{"compound": "1T-hafnium disulphide", "space_group": "P-3m1", "method": "rev-vdW-DF2", "calculated maximum gap around the Fermi energy [eV]": 1.015, "calculated electronic gap between occupied and empty levels [eV]": 1.015, "experiment": "band gap 1.96 eV (indirect)"}
{"compound": "(11-20) ScAlN2 surface", "space_group": "R-3m", "system": "4.5 Å film", "method": "WC", "E_vac − E_CBM [eV]": 3.29}
{"compound": "(010) ZrTiNbN3 surface", "space_group": "Imm2", "system": "4.4 Å film", "method": "r2SCAN", "E_vac − E_F [eV]": 2.58}
{"compound": "Al4P3As", "space_group": "Amm2", "system": "neutral P vacancy (site 2 of 2), 32-atom cell", "method": "PBEsol", "net spin magnetization integrated over the cell [μB]": 0.988, "largest atomic spin magnetic moment [μB]": 0.066}